First-principles data

trigonal PbBeZn2Te4 (P3m1, No. 156) by HSE06 => conduction-band effective mass 0.73 m₀
rhombohedral Rb2K2MgP2 (R-3m, No. 166) by PBEsol (remark: without LO-TO splitting) => top zone-centre optical mode 463 cm⁻¹